When BeP2N4 [R-3] is calculated with r²SCAN, the average volume per atom is 9.3 A^3/atom.